DFT results

r2SCAN+D3(BJ) gives the (001) face of MgNaRbO2 (No. 15) (film thickness 6.9 Å) an electron affinity (EA) of 1.7 eV.